First-principles data

Crystal & Symmetry & Functional & Magnetic moment [Bohr magnetons per atom] \\
\hline
Zn₂GeSiP₄ & I4̄ & r2SCAN+rVV10 & 0.00 \\
Cu₄Se₅S & Pmmn & DFT-r2SCAN & 0.00 \\
CuPt₁₄Ge & P2 & DFT-r2SCAN & 0.00 \\
Al₂LaCaO₅F & Pmma & DFT-r2SCAN & 0.00 \\